Calculated properties

amorphous In-Ga oxide (In:Ga = 2:1), O atom (neighbours Ga at 1.79 Å (which has 4 O), In at 2.04 Å (5 O), In at 2.27 Å (4 O); 3.27 Å from the defect) at an O vacancy (charge 0; the missing O was bonded to 2 In and 1 Ga; nearest metals In at 1.7 Å, In at 1.9 Å, Ga at 2.0 Å, In at 3.6 Å and In at 3.8 Å), 1 eV broadening, energy scale calibrated to ZnO's measured peak by LAK with a full core hole on r2SCAN geometries (remark: not checked against measurements; a learned potential made the glass) -> O K-edge XAS peak cross-section (1st of 3 peaks) 0.84 Mb, O K-edge XANES peak height (absolute cross section, 2nd of 3 peaks) 0.84 Mb, O K-edge XANES peak cross-section (peak 3 of 3) 0.39 Mb
melt-quenched amorphous InGaZnO4 (quench rate 270 K/ps), O atom (of a hydroxyl; neighbours Zn at 1.97 Å (which has 4 O), Zn at 2.06 Å (4 O), Ga at 2.10 Å (5 O); H at 0.984 Å; 0.98 Å from the defect) at interstitial H (charge +1; as a hydroxyl; nearest metals Zn at 2.3 Å, Zn at 2.5 Å, Ga at 2.7 Å, Ga at 3.0 Å and In at 3.0 Å), 1 eV broadening applied, energy calibrant: measured ZnO peak by r2SCAN with half a core hole (remark: not checked against measurements; a learned potential made the glass) -> O K-edge XAS peak cross-section (1st of 2 peaks) 1.08 Mb, O K-edge XANES peak height (absolute cross section, 2nd of 2 peaks) 1.27 Mb
amorphous In-Ga-Zn oxide (In:Ga:Zn = 2:1:1), O atom (neighbours Ga at 1.92 Å (which has 4 O), In at 2.11 Å (5 O), In at 2.17 Å (5 O), In at 2.27 Å (6 O)), defect-free, quenched sample 5, 1 eV broadening, energy scale calibrated to ZnO's measured peak by r2SCAN with a full core hole (remark: not checked against measurements; a learned potential made the glass) -> O K-edge XAS peak cross-section (1st of 2 peaks) 1.25 Mb, O K-edge XANES peak height (absolute cross section, 2nd of 2 peaks) 0.64 Mb
amorphous 2:1:3 indium-gallium-zinc oxide, O atom (neighbours Zn at 1.89 Å (which has 5 O), Ga at 1.92 Å (4 O), Zn at 1.97 Å (4 O), In at 2.45 Å (6 O); 3.93 Å from the defect) at an O vacancy (charge +2; the missing O was bonded to 2 In, 1 Ga and 1 Zn; nearest metals In at 2.2 Å, Ga at 2.3 Å, In at 2.3 Å, Zn at 2.9 Å and Zn at 3.4 Å), 1 eV broadening applied, energy calibrant: measured ZnO peak by r2SCAN with a full core hole (remark: not checked against measurements; a learned potential made the glass; includes a lasting rearrangement of the glass) -> O K-edge XAS peak cross-section (1st of 3 peaks) 0.71 Mb, O K-edge XANES peak height (absolute cross section, 2nd of 3 peaks) 1.09 Mb, O K-edge XANES peak cross-section (peak 3 of 3) 0.46 Mb
amorphous In-Ga-Zn oxide (In:Ga:Zn = 3:2:1), O atom (neighbours Ga at 1.87 Å (which has 5 O), In at 2.11 Å (6 O), In at 2.12 Å (6 O)), defect-free, quenched sample 7, 1 eV broadening, energy scale calibrated to ZnO's measured peak by LAK with a full core hole on r2SCAN geometries (remark: not checked against measurements; a learned potential made the glass) -> O K-edge XAS peak cross-section (1st of 2 peaks) 1.19 Mb, O K-edge XANES peak height (absolute cross section, 2nd of 2 peaks) 0.97 Mb
amorphous In-Ga-Zn oxide (In:Ga:Zn = 1:1:2), O atom (neighbours Ga at 1.97 Å (which has 4 O), Ga at 1.98 Å (4 O), Zn at 1.99 Å (4 O), In at 2.31 Å (5 O); 1.99 Å from the defect) at an O vacancy (charge +2; the missing O was bonded to 1 Ga and 3 Zn; nearest metals Zn at 1.7 Å, Zn at 2.4 Å, Ga at 2.4 Å, Zn at 3.0 Å and Ga at 3.3 Å), 1 eV broadening, energy scale calibrated to ZnO's measured peak by r2SCAN with half a core hole (remark: not checked against measurements; a learned potential made the glass; includes a lasting rearrangement of the glass) -> O K-edge XAS peak cross-section (1st of 4 peaks) 1.13 Mb, O K-edge XANES peak height (absolute cross section, 2nd of 4 peaks) 0.72 Mb, O K-edge XANES peak cross-section (peak 3 of 4) 0.70 Mb, absolute height of the 4th of 4 oxygen K-edge XAS peaks 0.66 Mb
non-crystalline Ga-Zn oxide of metal composition Ga:Zn = 2:1, O atom (of a hydroxyl; neighbours Ga at 1.90 Å (which has 4 O), Ga at 1.93 Å (4 O); H at 1.000 Å; 1.0 Å from the defect) at interstitial H (charge +1; as a hydroxyl; nearest metals Ga at 2.4 Å, Zn at 2.5 Å, Ga at 2.5 Å, Ga at 2.6 Å and Zn at 3.3 Å), 1 eV broadening applied, energy calibrant: measured ZnO peak by r2SCAN with half a core hole (remark: not checked against measurements; a learned potential made the glass) -> O K-edge XAS peak cross-section (1st of 3 peaks) 1.00 Mb, O K-edge XANES peak height (absolute cross section, 2nd of 3 peaks) 1.22 Mb, O K-edge XANES peak cross-section (peak 3 of 3) 1.22 Mb
non-crystalline In-Ga oxide of metal composition In:Ga = 1:2, O atom (neighbours Ga at 1.86 Å (which has 4 O), Ga at 1.96 Å (5 O), Ga at 2.17 Å (5 O), In at 2.28 Å (7 O)), sample 1, generated by quenching, no defect introduced, smeared by 1 eV, energy axis anchored to the peak position measured for ZnO by LAK with a full core hole on r2SCAN geometries (remark: not checked against measurements; a learned potential made the glass) -> O K-edge XAS peak cross-section (1st of 4 peaks) 1.04 Mb, O K-edge XANES peak height (absolute cross section, 2nd of 4 peaks) 0.99 Mb, O K-edge XANES peak cross-section (peak 3 of 4) 0.75 Mb, absolute height of the 4th of 4 oxygen K-edge XAS peaks 0.46 Mb
non-crystalline Ga-Zn oxide of metal composition Ga:Zn = 1:1, mean spectrum of 8 random O atoms, sample 5, generated by quenching, no defect introduced, smeared by 1 eV, energy axis anchored to the peak position measured for ZnO by r2SCAN with half a core hole (remark: not checked against measurements; a learned potential made the glass) -> peak photoabsorption cross section in the single-peaked O K-edge spectrum 1.12 Mb
non-crystalline In-Zn oxide of metal composition In:Zn = 5:1, O atom (neighbours In at 2.06 Å (which has 5 O), Zn at 2.10 Å (4 O), Zn at 2.15 Å (5 O), In at 2.29 Å (5 O); 2.8 Å from the defect) at an O vacancy (charge +2; the missing O was bonded to 2 In and 1 Zn; nearest metals Zn at 2.3 Å, In at 2.5 Å, In at 2.9 Å, Zn at 3.2 Å and In at 3.2 Å), 1 eV broadening applied, energy calibrant: measured ZnO peak by r2SCAN with a full core hole (remark: not checked against measurements; a learned potential made the glass) -> O K-edge XAS peak cross-section (1st of 3 peaks) 1.12 Mb, O K-edge XANES peak height (absolute cross section, 2nd of 3 peaks) 0.50 Mb, O K-edge XANES peak cross-section (peak 3 of 3) 0.48 Mb
amorphous 1:4:1 indium-gallium-zinc oxide, O atom (neighbours Ga at 1.81 Å (which has 4 O), Ga at 1.90 Å (3 O), Ga at 2.04 Å (5 O); 2.89 Å from the defect) at an O vacancy (charge 0; the missing O was bonded to 1 In and 2 Ga; nearest metals Ga at 1.3 Å, Ga at 1.6 Å, In at 2.2 Å, In at 3.4 Å and Ga at 3.4 Å), 1 eV broadening applied, energy calibrant: measured ZnO peak by LAK with a full core hole on r2SCAN geometries (remark: not checked against measurements; a learned potential made the glass) -> O K-edge XAS peak cross-section (1st of 2 peaks) 1.14 Mb, O K-edge XANES peak height (absolute cross section, 2nd of 2 peaks) 0.78 Mb
non-crystalline Ga-Zn oxide of metal composition Ga:Zn = 5:1, O atom (neighbours Ga at 1.83 Å (which has 4 O), Ga at 1.87 Å (4 O), Ga at 1.99 Å (5 O)), sample 4, generated by quenching, no defect introduced, smeared by 1 eV, energy axis anchored to the peak position measured for ZnO by LAK with a full core hole on r2SCAN geometries (remark: not checked against measurements; a learned potential made the glass) -> O K-edge XAS peak cross-section (1st of 5 peaks) 1.01 Mb, O K-edge XANES peak height (absolute cross section, 2nd of 5 peaks) 0.99 Mb, O K-edge XANES peak cross-section (peak 3 of 5) 0.68 Mb, absolute height of the 4th of 5 oxygen K-edge XAS peaks 0.71 Mb, absolute height of the 5th of 5 oxygen K-edge XAS peaks 0.44 Mb
amorphous 2:3:1 indium-gallium-zinc oxide, O atom (neighbours Ga at 1.92 Å (which has 4 O), Ga at 1.99 Å (5 O), In at 2.29 Å (5 O), In at 2.49 Å (5 O); 2.53 Å from the defect) at an O vacancy (charge +2; the missing O was bonded to 2 In and 2 Ga; nearest metals Ga at 2.1 Å, In at 2.3 Å, Ga at 2.4 Å, In at 2.7 Å and Ga at 3.3 Å), 1 eV broadening applied, energy calibrant: measured ZnO peak by r2SCAN with a full core hole (remark: not checked against measurements; a learned potential made the glass) -> O K-edge XAS peak cross-section (1st of 2 peaks) 1.56 Mb, O K-edge XANES peak height (absolute cross section, 2nd of 2 peaks) 0.71 Mb
amorphous In-Ga-Zn oxide (In:Ga:Zn = 1:3:6), O atom (neighbours Ga at 1.84 Å (which has 4 O), Zn at 1.96 Å (4 O), In at 2.16 Å (5 O)), defect-free, quenched sample 7, 1 eV broadening, energy scale calibrated to ZnO's measured peak by r2SCAN with half a core hole (remark: not checked against measurements; a learned potential made the glass) -> O K-edge XAS peak cross-section (1st of 2 peaks) 0.97 Mb, O K-edge XANES peak height (absolute cross section, 2nd of 2 peaks) 1.19 Mb
non-crystalline In-Ga oxide of metal composition In:Ga = 1:1, O atom (neighbours Ga at 1.87 Å (which has 4 O), Ga at 1.92 Å (5 O), Ga at 2.01 Å (5 O)), sample 7, generated by quenching, no defect introduced, smeared by 1 eV, energy axis anchored to the peak position measured for ZnO by LAK with a full core hole on r2SCAN geometries (remark: not checked against measurements; a learned potential made the glass) -> O K-edge XAS peak cross-section (1st of 3 peaks) 1.25 Mb, O K-edge XANES peak height (absolute cross section, 2nd of 3 peaks) 0.77 Mb, O K-edge XANES peak cross-section (peak 3 of 3) 0.53 Mb
amorphous In-Ga-Zn oxide (In:Ga:Zn = 1:2:1), O atom (neighbours Ga at 1.84 Å (which has 4 O), In at 2.02 Å (4 O), In at 2.32 Å (6 O)), defect-free, quenched sample 6, 1 eV broadening, energy scale calibrated to ZnO's measured peak by r2SCAN with half a core hole (remark: not checked against measurements; a learned potential made the glass) -> O K-edge XAS peak cross-section (1st of 5 peaks) 1.20 Mb, O K-edge XANES peak height (absolute cross section, 2nd of 5 peaks) 0.72 Mb, O K-edge XANES peak cross-section (peak 3 of 5) 0.98 Mb, absolute height of the 4th of 5 oxygen K-edge XAS peaks 0.66 Mb, absolute height of the 5th of 5 oxygen K-edge XAS peaks 0.55 Mb
amorphous 1:1:4 indium-gallium-zinc oxide, O atom (neighbours Ga at 1.83 Å (which has 4 O), Zn at 1.92 Å (4 O), In at 2.09 Å (6 O)), sample 6, generated by quenching, no defect introduced, smeared by 1 eV, energy axis anchored to the peak position measured for ZnO by r2SCAN with a full core hole (remark: not checked against measurements; a learned potential made the glass) -> O K-edge XAS peak cross-section (1st of 3 peaks) 1.13 Mb, O K-edge XANES peak height (absolute cross section, 2nd of 3 peaks) 1.03 Mb, O K-edge XANES peak cross-section (peak 3 of 3) 0.61 Mb
amorphous form of In2O3, O atom (neighbours In at 2.01 Å (which has 6 O), In at 2.05 Å (6 O), In at 2.11 Å (6 O)), sample 7, generated by quenching, no defect introduced, smeared by 1 eV, energy axis anchored to the peak position measured for ZnO by r2SCAN with half a core hole (remark: not checked against measurements; a learned potential made the glass) -> O K-edge XAS peak cross-section (1st of 2 peaks) 0.89 Mb, O K-edge XANES peak height (absolute cross section, 2nd of 2 peaks) 1.12 Mb
non-crystalline In-Zn oxide of metal composition In:Zn = 1:5, O atom (neighbours Zn at 2.00 Å (which has 4 O), Zn at 2.00 Å (3 O), Zn at 2.14 Å (4 O), In at 2.22 Å (6 O); 3.25 Å from the defect) at an O vacancy (charge 0; the missing O was bonded to 4 Zn; nearest metals Zn at 1.6 Å, Zn at 1.8 Å, Zn at 1.8 Å, Zn at 2.2 Å and Zn at 2.7 Å), 1 eV broadening applied, energy calibrant: measured ZnO peak by LAK with a full core hole on r2SCAN geometries (remark: not checked against measurements; a learned potential made the glass; it may ionize in a larger cell) -> O K-edge XAS peak cross-section (1st of 3 peaks) 0.88 Mb, O K-edge XANES peak height (absolute cross section, 2nd of 3 peaks) 0.81 Mb, O K-edge XANES peak cross-section (peak 3 of 3) 0.53 Mb
non-crystalline In-Zn oxide of metal composition In:Zn = 1:3, O atom (neighbours Zn at 1.92 Å (which has 4 O), Zn at 1.93 Å (4 O), In at 2.06 Å (5 O), Zn at 2.32 Å (4 O); 3.52 Å from the defect) at an O vacancy (charge +2; the missing O was bonded to 2 In and 1 Zn; nearest metals In at 2.4 Å, In at 2.4 Å, Zn at 2.7 Å, Zn at 3.0 Å and Zn at 3.4 Å), 1 eV broadening applied, energy calibrant: measured ZnO peak by r2SCAN with a full core hole (remark: not checked against measurements; a learned potential made the glass) -> O K-edge XAS peak cross-section (1st of 3 peaks) 0.95 Mb, O K-edge XANES peak height (absolute cross section, 2nd of 3 peaks) 0.86 Mb, O K-edge XANES peak cross-section (peak 3 of 3) 0.58 Mb
non-crystalline In-Zn oxide of metal composition In:Zn = 1:1, O atom (neighbours Zn at 1.89 Å (which has 4 O), Zn at 1.96 Å (4 O), In at 2.11 Å (5 O)), sample 7, generated by quenching, no defect introduced, smeared by 1 eV, energy axis anchored to the peak position measured for ZnO by LAK with a full core hole on r2SCAN geometries (remark: not checked against measurements; a learned potential made the glass) -> O K-edge XAS peak cross-section (1st of 4 peaks) 0.82 Mb, O K-edge XANES peak height (absolute cross section, 2nd of 4 peaks) 0.66 Mb, O K-edge XANES peak cross-section (peak 3 of 4) 0.44 Mb, absolute height of the 4th of 4 oxygen K-edge XAS peaks 0.41 Mb